Q: What does DD-PBE0 on HSE06 geometries give for substitutional rhodium on the magnesium site (Rh_Mg) in rock-salt magnesium monoxide (charge -1, spin 1, about Oh symmetry, nucleus: Mg with 6 O at 1.97 to 2.12 Å, 4.25 Å from the atom with the most spin, mean of 6 alike) (remark: the isotropic part lacks core polarization)?
A: The ²⁵Mg isotropic hyperfine coupling constant is -1.90 MHz and the ²⁵Mg axial hyperfine parameter b (A∥ = a + 2b) is -0.19 MHz.